Task: estimate the r²SCAN result for the (1 1 $\bar{1}$) facet of MgB$_{12}$H$_9$ (C2/m).
Answer: surface energy per unit area 0.7 J/m2